MgZnS2 in Pmn21, Cd substituting for Zn, 1 in 16
functional: LDA
remark: doubtful: it includes the strain energy of another functional's geometry
substitutional energy: 0.44 eV

TaRu₂In in P4/mmm, No. 123, In-site Zn, 1 in 8
functional: PBEsol
substitutional energy: -0.27 eV

A15 Nb3Pt in Pm-3n
functional: HSE06
density of electronic states g(E) within roughly 0.4 eV on either side of the Fermi level: 0.862 states/eV per atom

CuSnSb (110) surface in F-43m, No. 216, 6.9 Å film
functional: TASK
ionisation energy: 4.00 eV